ThCr2Si2-type Co2Si2Sm, (101) surface plane, 10.8 Å film by PBEsol -> surface energy 2.12 J/m²